DFT results

At the r2SCAN+rVV10, against HSE06's band edges level, H(i) in orthorhombic BiSbSe3 (space group Pnma, #62) shows a defect's donor level, below the conduction-band bottom of 0.29 eV, an interstitial hydrogen's acceptor level above the valence-band top of 1.06 eV and a defect's deepest level, from the nearer band edge of 0.29 eV.
According to r2SCAN+rVV10, against HSE06's band edges, V(Rb) in tetragonal RbLiS (space group P4/nmm, #129) has a defect's donor level, below the conduction-band bottom of 3.95 eV, a defect's acceptor level, above the valence-band top of 0.74 eV and a defect's deepest level, from the nearer band edge of 0.74 eV.
At the r2SCAN, against HSE06's band edges level, Li(Mg) in cubic Mg2OsH6 (space group Fm-3m, #225) shows a defect's donor level, below the conduction-band bottom of 3.29 eV, a dopant acceptor level above the valence-band top of 1.37 eV and a defect's deepest level, from the nearer band edge of 1.37 eV.
At the r2SCAN, against HSE06's band edges level, P(S) in orthorhombic Li3CuSiS4 (space group Pnma, #62) shows a defect's donor level, below the conduction-band bottom of 3.29 eV, a defect's acceptor level, above the valence-band top of 1.11 eV and a defect's deepest level, from the nearer band edge of 1.11 eV.
At the r2SCAN, against HSE06's band edges level, interstitial H in Cd2BeTe3 (space group Imm2) shows a defect's donor level, below the conduction-band bottom of 1.16 eV, an interstitial hydrogen's acceptor level above the valence-band top of 0.90 eV and a defect's deepest level, from the nearer band edge of 0.90 eV.
At the r2SCAN+rVV10, against HSE06's band edges level, H(i) in orthorhombic AgTe3I (space group Pmna, #53) shows a defect's donor level, below the conduction-band bottom of 0.97 eV, an interstitial hydrogen's acceptor level above the valence-band top of 1.13 eV and a defect's deepest level, from the nearer band edge of 0.58 eV.
According to r2SCAN, against HSE06's band edges, interstitial H in CdPbP14 (space group Pnma) has a defect's donor level, below the conduction-band bottom of 0.67 eV, a defect's acceptor level, above the valence-band top of 1.43 eV and a defect's deepest level, from the nearer band edge of 0.67 eV.
At the r2SCAN, against HSE06's band edges level, P(S) in orthorhombic Li4SiTeS3 (space group Pnma, #62) shows a defect's donor level, below the conduction-band bottom of 2.18 eV, a defect's acceptor level, above the valence-band top of 1.34 eV and a defect's deepest level, from the nearer band edge of 1.34 eV.
At the r2SCAN, against HSE06's band edges level, Sc(Th) in tetragonal Th16As2O29 (space group I-42m, #121) shows a defect's donor level, below the conduction-band bottom of 2.49 eV, a defect's acceptor level, above the valence-band top of 0.97 eV, a defect's deepest level, from the nearer band edge of 0.97 eV, a peak of the defect's emission of 1.76 eV and a defect's classical barrier to capture of 1.02 eV.
According to r2SCAN, against HSE06's band edges, H(i) in corundum-type rhodium(III) oxide has a defect's donor level, below the conduction-band bottom of 0.33 eV and a defect's deepest level, from the nearer band edge of 0.33 eV.
At the r2SCAN+rVV10, against HSE06's band edges level, In(Sn) in trigonal ThSnI6 (space group P-31c, #163) shows a defect's donor level, below the conduction-band bottom of 2.29 eV, a defect's acceptor level, above the valence-band top of 1.31 eV and a defect's deepest level, from the nearer band edge of 1.31 eV.
At the r2SCAN, against HSE06's band edges level, H(i) in tetragonal AgBe2InTe4 (space group I-4, #82) shows a defect's donor level, below the conduction-band bottom of 0.72 eV, a defect's acceptor level, above the valence-band top of 0.89 eV and a defect's deepest level, from the nearer band edge of 0.72 eV.
At the r2SCAN+rVV10, against HSE06's band edges level, H(i) in rhombohedral Hf6CCl12 (space group R-3, #148) shows a defect's donor level, below the conduction-band bottom of 1.11 eV, an interstitial hydrogen's acceptor level above the valence-band top of 0.32 eV and a defect's deepest level, from the nearer band edge of 0.32 eV.
At the r2SCAN, against HSE06's band edges level, H(i) in hexagonal Sr3Sb2O3 (space group P63, #173) shows a defect's donor level, below the conduction-band bottom of 1.10 eV, an interstitial hydrogen's acceptor level above the valence-band top of 1.18 eV and a defect's deepest level, from the nearer band edge of 1.10 eV.
According to r2SCAN, against HSE06's band edges, H(i) in cubic Cs2Sn2O3 (space group I213, #199) has a defect's donor level, below the conduction-band bottom of 0.99 eV, an interstitial hydrogen's acceptor level above the valence-band top of 1.22 eV and a defect's deepest level, from the nearer band edge of 0.99 eV.
According to r2SCAN, against HSE06's band edges, H(i) in orthorhombic La2HfSe5 (space group Pnma, #62) has a defect's donor level, below the conduction-band bottom of 0.66 eV, a defect's acceptor level, above the valence-band top of 0.76 eV and a defect's deepest level, from the nearer band edge of 0.66 eV.